Simulation summary

With r2SCAN+SOC, we obtain for Te_Se in cubic Ni3Bi2Se2 (I2_13) (substituted fraction x = 1/8) (remark: doubtful: it includes the strain energy of another functional's geometry) a substitutional energy of 0.68 eV.

Calculations on Se_N (site 1 of 6) in trigonal HfZr4TiN6 (P3m1) (substituted fraction x = 1/18) with HSE yield a substitutional energy of 3.33 eV.

With GGA-PBEsol, we obtain for La_Y in hexagonal YCuSi (P6_3/mmc) (substituted fraction x = 1/8) a substitutional energy of 0.46 eV.

With r2SCAN+D3(BJ), we obtain for Hg_Al in rhombohedral Ti2AgAl3 (R-3m) (substituted fraction x = 1/12) (remark: doubtful: it includes the strain energy of another functional's geometry) a substitutional energy of 1.05 eV.

With r2SCAN+rVV10, we obtain for Ge substituting for Sb in Sb2STe2 (R-3m) (1 in 14) a substitutional energy of 0.55 eV.

Calculations on Ir substituting for Ta in rock-salt TaC (Fm-3m) (1 in 16) with AM05 (remark: doubtful: it includes the strain energy of another functional's geometry) yield a substitutional energy of 4.55 eV.

Calculations on Cl_S in cubic PdBiS (P2_13) (substituted fraction x = 1/8) with GGA-PBEsol yield a substitutional energy of 0.01 eV.

With rev-vdW-DF2, we obtain for Nb_Cu in L12 AuCu3 (Pm-3m) (substituted fraction x = 1/24) (remark: doubtful: it includes the strain energy of another functional's geometry) a substitutional energy of 0.91 eV.

With DFT-LDA, we obtain for Pb_Ga (site 3 of 4) in rhombohedral Ga4AlN2P3 (R3m) (substituted fraction x = 1/12) (remark: doubtful: it includes the strain energy of another functional's geometry) a substitutional energy of 1.03 eV.

With GGA-PBEsol, we obtain for Sb_Se in a sheet of Mg2SeI2 (substituted fraction x = 1/7) a substitutional energy of 3.00 eV.

Calculations on Lu_Sc in orthorhombic Sc2Zn3In3 (Pmmm) (substituted fraction x = 1/8) with GGA-PBEsol yield a substitutional energy of 0.14 eV.

With MACE-MPA-0 (machine-learned potential), we obtain for Re_Mo in triclinic V3W3Mo (P-1) (substituted fraction x = 1/4) a substitutional energy of -0.50 eV.

Calculations on Ge substituting for Sb (site 2 of 2) in Rb3KAg2Sb2 (Pm) (1 in 8) with r²SCAN yield a substitutional energy of 1.87 eV.

With GGA-PBEsol, we obtain for Ag_Zn in cubic Ni6Zn2C (Fm-3m) (substituted fraction x = 1/8) a substitutional energy of 1.57 eV.

Calculations on Cd_Al (next to 8 Al and 2 Ga) in orthorhombic ordered Al0.5Ga0.5 (Amm2) (substituted fraction x = 1/15) with GGA-PBEsol yield a substitutional energy of 0.26 eV.

With PET-OMat-S (machine-learned potential), we obtain for S_Cl in tetragonal SmBi2O4Cl (P4/mmm) (substituted fraction x = 1/4) a substitutional energy of 2.41 eV.